Simulation summary

α-cristobalite SiO2(101) with 4.9 single silanols per nm², reaction O-Ru(C5H5)* + H2O + H2O → O-Ru(OH)* + CpH + H2O (co-reactant's ligand exchange; following O-H* + RuCp2 → O-Ru(C5H5)* + CpH; the grafted Ru is bonded to one O and one OH of the surface), 1.63 nm² cell by r2SCAN+rVV10 (remark: not checked against measurements) → co-adsorption energy of both molecules before reaction (negative if bound) -1.75 eV, reaction energy (from the separated reactants to the separated products) 2.61 eV, reaction energy (from the separated reactants to the separated products, at the best site found) 2.20 eV